{"formula": "CuCrTeO6(111) surface", "sg": "Pnn2", "xc": "r2SCAN+U", "surface energy γ [J/m^2]": 0.9}
{"formula": "MnFe14Si(011) surface", "sg": "Cmmm", "xc": "r²SCAN", "surface energy γ [J/m^2]": 2.3}
{"formula": "Zn(N3)2(001) surface", "sg": "P21/c", "xc": "r2SCAN+rVV10", "surface energy γ [J/m^2]": 0.2}
{"formula": "LaPdBi(210) surface", "sg": "F-43m", "xc": "r²SCAN", "surface energy γ [J/m^2]": 1.0}